Relaxed structures from a DFT study of O on P's site at the In core of the 30° Shockley partial in InP (F-43m)

They can include metastable forms and reference structures, such as a clean host or a free molecule. Learned potentials proposed many of the starting structures, and made any amorphous part.

The defect in the perfect supercell (In288OP287, charge +1), relaxed in r2SCAN:
576
Lattice="21.7031 -20.4618 0 21.7031 20.4618 0 0 0 16.707" pbc="T T T"
P 21.696 -17.91 0
In 24.111 -17.055 -0.001
P 16.881 -14.498 -0.001
P 24.113 -14.497 0
In 19.293 -13.643 0
In 26.526 -13.643 -0.001
P 12.059 -11.086 0.001
P 19.293 -11.085 0
P 26.529 -11.084 -0.001
In 14.47 -10.23 0.001
In 21.704 -10.231 0
In 28.939 -10.234 0
P 14.47 -7.673 0.001
P 21.705 -7.673 0.001
P 28.938 -7.675 -0.001
In 9.647 -6.822 0.001
In 16.882 -6.819 0.001
In 24.115 -6.821 0.001
In 31.341 -6.829 0.006
P 9.644 -4.264 0.001
P 16.883 -4.26 0.001
P 24.123 -4.263 0.002
In 4.816 -3.413 0
In 12.057 -3.41 0.001
In 19.295 -3.407 0.001
In 26.533 -3.41 0.004
P 4.819 -0.855 0
P 12.056 -0.851 0.001
P 26.528 -0.854 0.001
P 40.977 -0.859 0
P 19.292 -0.848 0.001
In 7.232 0 0
In 14.468 0.003 0.001
In 21.704 0.001 0.002
In 36.177 0.009 0.006
P 7.234 2.559 0
P 14.468 2.563 0
P 21.704 2.559 0.001
P 28.94 2.555 0.001
P 36.173 2.556 -0.001
In 9.645 3.415 -0.001
In 16.878 3.418 0.001
In 24.115 3.409 0.002
In 31.351 3.403 0.004
In 38.587 3.408 0
P 9.647 5.976 0
P 16.877 5.981 -0.001
P 24.116 5.967 0.002
P 31.353 5.959 0.002
In 19.293 6.82 0
In 26.528 6.818 0.002
In 33.762 6.82 0.001
P 12.056 9.397 0
P 19.293 9.38 0.001
P 26.528 9.375 0.002
In 21.707 10.228 0.001
In 28.941 10.226 0.001
P 21.702 12.786 0.001
P 28.939 12.784 0.001
In 16.886 13.636 0.003
In 24.116 13.638 0
P 24.103 16.196 -0.001
P 34.976 -4.271 2.015
In 20.5 -17.05 2.09
P 20.499 -14.493 2.088
P 27.729 -14.496 2.088
In 15.677 -13.643 2.088
In 22.911 -13.64 2.089
P 15.676 -11.086 2.088
P 22.912 -11.082 2.088
P 30.141 -11.086 2.09
In 10.853 -10.233 2.09
In 18.087 -10.23 2.088
In 25.323 -10.231 2.088
P 10.852 -7.675 2.09
P 18.088 -7.672 2.089
P 25.326 -7.672 2.088
P 32.554 -7.675 2.089
In 13.264 -6.82 2.09
In 20.499 -6.818 2.089
In 27.735 -6.821 2.09
In 34.963 -6.825 2.099
P 6.023 -4.267 2.088
P 13.264 -4.262 2.09
P 20.503 -4.26 2.09
P 27.778 -4.263 2.071
In 8.436 -3.412 2.089
In 15.676 -3.408 2.09
In 22.916 -3.41 2.091
In 30.199 -3.413 2.064
In 37.38 -3.407 2.099
P 1.195 -0.856 2.086
P 8.437 -0.853 2.088
P 22.912 -0.852 2.09
P 30.157 -0.862 2.076
P 37.379 -0.853 2.089
P 15.674 -0.849 2.09
In 32.576 -0.052 2.064
In 3.611 -0.004 2.087
In 10.85 0.001 2.088
In 18.085 0.005 2.09
In 25.323 0 2.091
In 39.789 0.005 2.094
P 32.571 2.514 2.071
P 3.612 2.554 2.087
P 10.85 2.561 2.087
P 18.084 2.565 2.089
P 25.322 2.556 2.09
P 39.79 2.559 2.09
In 6.025 3.407 2.088
In 13.261 3.416 2.087
In 20.498 3.411 2.09
In 27.733 3.407 2.091
In 34.968 3.407 2.09
P 13.26 5.978 2.086
P 20.497 5.97 2.09
P 27.735 5.964 2.091
P 34.968 5.962 2.088
In 8.437 6.817 2.09
In 15.665 6.846 2.078
In 22.91 6.818 2.09
In 30.147 6.813 2.091
P 15.658 9.417 2.067
P 22.909 9.377 2.09
P 30.146 9.371 2.091
In 10.846 10.228 2.094
In 18.082 10.231 2.085
In 25.323 10.228 2.09
P 18.082 12.791 2.089
P 25.319 12.786 2.09
In 20.496 13.643 2.085
In 27.733 13.636 2.09
P 20.456 16.2 2.067
In 22.882 17.049 2.078
In 33.764 -3.413 4.146
P 21.703 -17.904 4.178
In 24.115 -17.052 4.177
P 16.883 -14.491 4.177
P 24.114 -14.495 4.177
In 19.295 -13.638 4.177
In 26.525 -13.644 4.177
P 12.06 -11.088 4.177
P 19.295 -11.081 4.177
P 26.525 -11.086 4.178
In 14.471 -10.231 4.177
In 21.706 -10.228 4.177
In 28.934 -10.236 4.178
P 14.471 -7.673 4.177
P 21.708 -7.67 4.177
P 28.938 -7.678 4.177
In 9.646 -6.823 4.178
In 16.883 -6.818 4.178
In 24.119 -6.819 4.177
In 31.346 -6.831 4.179
P 9.641 -4.264 4.178
P 16.885 -4.26 4.179
P 24.139 -4.261 4.172
P 31.363 -4.272 4.171
P 38.578 -4.264 4.18
In 4.81 -3.414 4.173
In 12.054 -3.41 4.178
In 19.298 -3.406 4.18
In 26.556 -3.414 4.167
P 4.816 -0.856 4.176
P 12.055 -0.851 4.177
P 26.539 -0.857 4.173
P 33.774 -0.862 4.171
P 40.994 -0.852 4.178
P 19.293 -0.846 4.18
In 0.001 0.002 4.178
In 7.23 -0.004 4.176
In 14.466 0.003 4.177
In 21.706 0.001 4.18
In 28.95 -0.009 4.174
In 36.181 0.006 4.179
P 28.947 2.547 4.174
P 7.231 2.555 4.176
P 14.466 2.563 4.176
P 21.704 2.559 4.179
P 36.177 2.559 4.177
In 9.642 3.407 4.177
In 16.875 3.423 4.173
In 24.117 3.408 4.18
In 31.363 3.383 4.167
In 38.588 3.416 4.178
P 31.358 5.944 4.172
P 9.643 5.966 4.177
P 16.871 5.986 4.168
P 24.116 5.966 4.18
In 12.053 6.818 4.178
In 19.288 6.823 4.176
In 26.529 6.816 4.18
In 33.763 6.817 4.177
P 12.055 9.377 4.178
P 19.286 9.382 4.175
P 26.527 9.374 4.18
In 14.463 10.232 4.176
In 21.7 10.232 4.175
In 28.941 10.223 4.18
P 14.467 12.792 4.179
P 21.697 12.791 4.175
P 28.937 12.782 4.179
In 16.879 13.641 4.179
In 24.112 13.641 4.176
P 24.095 16.198 4.168
In 19.289 17.055 4.176
In 20.5 -17.048 6.266
P 20.499 -14.492 6.266
P 27.73 -14.497 6.266
In 15.678 -13.638 6.266
In 22.91 -13.64 6.266
P 15.678 -11.082 6.266
P 22.91 -11.083 6.266
P 30.141 -11.087 6.266
In 10.854 -10.235 6.266
In 18.09 -10.227 6.266
In 25.32 -10.232 6.266
P 10.852 -7.677 6.266
P 18.091 -7.67 6.266
P 25.323 -7.674 6.266
P 32.554 -7.678 6.266
In 13.264 -6.821 6.266
In 20.502 -6.816 6.266
In 27.733 -6.825 6.266
In 34.959 -6.818 6.265
P 6.014 -4.266 6.266
P 13.263 -4.262 6.266
P 20.515 -4.258 6.266
P 27.749 -4.267 6.266
P 34.962 -4.26 6.266
In 8.43 -3.414 6.266
In 15.675 -3.407 6.266
In 22.931 -3.41 6.266
In 30.157 -3.414 6.266
In 37.372 -3.405 6.265
P 1.203 -0.854 6.266
P 8.434 -0.855 6.266
P 22.919 -0.853 6.266
P 30.154 -0.86 6.266
P 37.382 -0.851 6.266
P 15.673 -0.848 6.266
In 3.616 -0.002 6.266
In 10.847 -0.003 6.266
In 18.083 0.01 6.266
In 25.332 -0.006 6.266
In 32.563 -0.012 6.266
In 39.793 0.005 6.266
P 32.566 2.543 6.266
P 3.615 2.556 6.266
P 10.848 2.556 6.266
P 18.079 2.572 6.266
P 25.329 2.552 6.266
P 39.791 2.56 6.266
In 6.027 3.407 6.266
In 13.259 3.41 6.266
In 20.495 3.413 6.266
In 27.742 3.401 6.266
In 34.972 3.411 6.266
P 13.26 5.969 6.266
P 20.493 5.972 6.266
P 27.738 5.958 6.266
P 34.97 5.967 6.266
In 8.437 6.816 6.266
In 15.67 6.824 6.266
In 22.907 6.822 6.266
In 30.154 6.799 6.266
P 15.67 9.384 6.266
P 22.904 9.38 6.266
P 30.149 9.361 6.266
In 10.848 10.225 6.266
In 18.083 10.23 6.266
In 25.318 10.23 6.266
P 18.083 12.789 6.265
P 25.315 12.788 6.266
In 20.496 13.642 6.266
In 27.729 13.638 6.266
P 20.49 16.199 6.266
In 22.904 17.051 6.266
P 21.703 -17.904 8.354
In 24.115 -17.052 8.354
P 16.883 -14.491 8.354
P 24.114 -14.495 8.354
In 19.295 -13.638 8.354
In 26.525 -13.644 8.354
P 12.06 -11.088 8.354
P 19.295 -11.081 8.355
P 26.525 -11.086 8.354
In 14.471 -10.231 8.355
In 21.706 -10.228 8.355
In 28.934 -10.236 8.353
P 14.471 -7.673 8.354
P 21.708 -7.67 8.355
P 28.938 -7.678 8.354
In 9.646 -6.823 8.354
In 16.883 -6.818 8.354
In 24.119 -6.819 8.355
In 31.346 -6.831 8.352
P 9.641 -4.264 8.353
P 16.885 -4.259 8.353
P 24.139 -4.261 8.359
P 31.363 -4.272 8.361
P 38.579 -4.264 8.351
In 4.81 -3.414 8.358
In 12.054 -3.41 8.354
In 19.298 -3.406 8.351
In 26.556 -3.414 8.365
In 33.764 -3.413 8.386
P 4.816 -0.856 8.356
P 12.055 -0.851 8.355
P 26.539 -0.857 8.358
P 33.774 -0.863 8.361
P 40.994 -0.852 8.354
P 19.293 -0.846 8.352
In 0.001 0.002 8.354
In 7.23 -0.004 8.355
In 14.466 0.003 8.355
In 21.706 0.001 8.352
In 28.95 -0.009 8.359
In 36.181 0.006 8.352
P 28.948 2.547 8.358
P 7.231 2.555 8.355
P 14.466 2.563 8.356
P 21.704 2.559 8.352
P 36.177 2.559 8.354
In 9.642 3.407 8.355
In 16.875 3.423 8.358
In 24.117 3.408 8.351
In 31.363 3.383 8.365
In 38.588 3.416 8.353
P 31.358 5.944 8.359
P 9.643 5.966 8.354
P 16.871 5.986 8.363
P 24.116 5.966 8.352
In 12.053 6.818 8.354
In 19.288 6.823 8.355
In 26.529 6.816 8.352
In 33.764 6.817 8.355
P 12.055 9.377 8.354
P 19.286 9.382 8.356
P 26.527 9.374 8.352
In 14.463 10.232 8.355
In 21.7 10.232 8.356
In 28.941 10.223 8.351
P 14.467 12.792 8.351
P 21.697 12.791 8.356
P 28.937 12.782 8.352
In 16.879 13.641 8.352
In 24.112 13.641 8.355
P 24.095 16.199 8.363
In 19.289 17.055 8.355
In 20.5 -17.05 10.442
P 20.499 -14.493 10.443
P 27.729 -14.496 10.443
In 15.677 -13.643 10.443
In 22.911 -13.64 10.443
P 15.676 -11.086 10.443
P 22.912 -11.082 10.444
P 30.141 -11.086 10.442
In 10.853 -10.233 10.442
In 18.088 -10.23 10.443
In 25.323 -10.231 10.443
P 10.852 -7.675 10.442
P 18.088 -7.672 10.443
P 25.326 -7.672 10.444
P 32.554 -7.675 10.442
In 13.264 -6.82 10.442
In 20.499 -6.818 10.442
In 27.735 -6.821 10.441
In 34.963 -6.825 10.431
P 6.023 -4.267 10.443
P 13.264 -4.262 10.442
P 20.503 -4.26 10.441
In 8.436 -3.412 10.443
In 15.676 -3.408 10.441
In 22.916 -3.41 10.441
In 37.381 -3.406 10.431
P 1.195 -0.856 10.446
P 8.437 -0.853 10.443
P 22.912 -0.852 10.441
P 37.379 -0.852 10.442
P 15.674 -0.849 10.442
In 3.611 -0.004 10.444
In 10.85 0.001 10.444
In 18.085 0.005 10.441
In 25.323 0 10.441
In 39.79 0.005 10.437
P 3.612 2.554 10.444
P 10.85 2.561 10.444
P 18.084 2.565 10.443
P 25.322 2.556 10.441
P 39.79 2.559 10.442
In 6.025 3.407 10.443
In 13.261 3.416 10.445
In 20.498 3.411 10.441
In 27.733 3.407 10.441
In 34.968 3.407 10.441
P 13.26 5.978 10.446
P 20.497 5.97 10.442
P 27.735 5.964 10.441
P 34.968 5.962 10.444
In 8.437 6.817 10.442
In 22.91 6.818 10.441
In 30.147 6.813 10.44
P 22.91 9.377 10.441
P 30.146 9.371 10.441
In 10.846 10.228 10.437
In 18.082 10.231 10.446
In 25.323 10.228 10.441
P 18.082 12.791 10.442
P 25.319 12.786 10.442
In 20.496 13.643 10.446
In 27.733 13.636 10.442
P 27.777 -4.263 10.46
P 34.977 -4.271 10.516
In 30.199 -3.414 10.468
P 30.157 -0.863 10.456
In 32.576 -0.052 10.468
P 32.571 2.514 10.46
In 15.665 6.846 10.454
P 15.658 9.417 10.465
P 20.456 16.2 10.465
In 22.882 17.049 10.453
P 21.696 -17.91 12.532
In 24.111 -17.055 12.533
P 16.881 -14.498 12.532
P 24.113 -14.497 12.532
In 19.293 -13.643 12.532
In 26.525 -13.643 12.532
P 12.059 -11.086 12.531
P 19.293 -11.085 12.532
P 26.529 -11.084 12.533
In 14.47 -10.23 12.531
In 21.704 -10.231 12.531
In 28.939 -10.234 12.531
P 14.47 -7.673 12.531
P 21.705 -7.673 12.531
P 28.938 -7.675 12.532
In 9.647 -6.822 12.531
In 16.882 -6.819 12.531
In 24.115 -6.821 12.531
In 31.341 -6.829 12.525
P 9.644 -4.264 12.531
P 16.883 -4.26 12.53
P 24.123 -4.263 12.53
In 4.816 -3.413 12.531
In 12.057 -3.41 12.531
In 19.295 -3.407 12.53
In 26.532 -3.41 12.528
P 4.819 -0.855 12.531
P 12.056 -0.851 12.531
P 26.528 -0.854 12.531
P 40.977 -0.859 12.531
P 19.292 -0.848 12.53
In 7.232 0 12.532
In 14.468 0.003 12.531
In 21.704 0.001 12.53
In 28.935 0.001 12.533
In 36.177 0.009 12.525
P 7.234 2.559 12.532
P 14.468 2.563 12.531
P 21.704 2.559 12.53
P 28.939 2.555 12.531
P 36.173 2.557 12.532
In 9.645 3.415 12.532
In 16.878 3.418 12.531
In 24.115 3.409 12.53
In 31.351 3.403 12.528
In 38.587 3.408 12.531
P 9.647 5.976 12.532
P 16.877 5.981 12.532
P 24.116 5.967 12.53
P 31.353 5.959 12.53
In 12.057 6.83 12.534
In 19.293 6.82 12.531
In 26.528 6.818 12.53
In 33.762 6.82 12.53
P 12.056 9.397 12.531
P 19.293 9.38 12.53
P 26.528 9.375 12.53
In 21.707 10.228 12.53
In 28.941 10.225 12.53
P 21.702 12.787 12.53
P 28.939 12.784 12.53
In 16.887 13.636 12.528
In 24.116 13.638 12.531
P 24.103 16.196 12.532
In 21.694 20.457 12.534
P 31.422 -4.275 12.586
P 38.496 -4.272 12.562
P 33.796 -0.919 12.586
In 14.45 10.28 12.559
P 14.447 12.874 12.562
In 19.239 17.051 12.559
In 33.859 -3.481 12.693
In 20.48 -17.072 14.619
P 20.489 -14.511 14.619
P 27.743 -14.482 14.619
In 22.902 -13.65 14.619
In 15.677 -13.641 14.619
P 15.676 -11.084 14.619
P 22.907 -11.09 14.619
P 30.171 -11.05 14.619
In 10.853 -10.232 14.619
In 18.087 -10.23 14.619
In 25.318 -10.236 14.619
In 32.586 -10.185 14.619
P 10.853 -7.675 14.619
P 18.088 -7.672 14.619
P 25.32 -7.677 14.619
P 32.592 -7.591 14.619
In 13.264 -6.82 14.619
In 20.499 -6.818 14.619
In 27.729 -6.824 14.619
In 34.964 -6.613 14.618
P 6.023 -4.266 14.619
P 13.264 -4.262 14.619
P 20.503 -4.26 14.619
P 27.736 -4.267 14.619
O 34.965 -4.262 14.617
In 37.181 -3.478 14.618
In 8.437 -3.412 14.619
In 15.676 -3.408 14.619
In 22.915 -3.409 14.619
In 30.135 -3.409 14.619
P 1.2 -0.855 14.619
P 8.438 -0.853 14.619
P 22.91 -0.852 14.619
P 30.145 -0.855 14.619
P 37.313 -0.916 14.619
P 15.675 -0.849 14.619
In 3.616 0.001 14.619
In 10.85 0.001 14.619
In 18.085 0.005 14.619
In 25.32 0 14.619
In 32.55 0.006 14.619
In 39.756 -0.047 14.62
P 39.766 2.519 14.619
P 3.619 2.559 14.619
P 10.851 2.561 14.619
P 18.084 2.565 14.619
P 25.321 2.557 14.619
P 32.559 2.553 14.619
In 6.032 3.418 14.619
In 13.262 3.414 14.619
In 20.498 3.41 14.619
In 27.731 3.41 14.619
In 34.968 3.412 14.619
P 13.262 5.977 14.619
P 20.498 5.969 14.619
P 27.734 5.966 14.619
P 34.968 5.966 14.619
In 8.452 6.842 14.619
In 15.67 6.833 14.619
In 22.911 6.819 14.619
In 30.146 6.814 14.619
P 15.673 9.4 14.619
P 22.91 9.377 14.619
P 30.146 9.371 14.619
In 18.093 10.231 14.619
In 25.323 10.228 14.619
P 18.085 12.79 14.619
P 25.321 12.786 14.619
In 20.5 13.634 14.619
In 27.734 13.638 14.619
P 20.477 16.193 14.619
In 22.898 17.051 14.619
In 33.857 -3.48 16.546
P 31.422 -4.275 16.653
P 38.495 -4.271 16.675
P 33.796 -0.918 16.653
In 28.935 0.001 16.705
In 12.057 6.83 16.705
In 14.45 10.28 16.679
P 14.447 12.874 16.675
In 19.239 17.051 16.679
In 21.694 20.457 16.705
